{"compound": "Mn_4 cluster adsorbed on Ru(0001)", "system": "energetically preferred flat adsorption geometry", "method": "r²SCAN+rVV10", "shortest Mn-Mn distance within the cluster [Å]": 2.83, "shortest distance to a surface Ru atom [Å]": 2.52, "net Bader charge on the cluster [e]": 1.78, "net Hirshfeld spin moment on the cluster [μB]": 0.0, "adhesion energy against the free cluster frozen in this shape (positive if bound) [eV]": 11.58}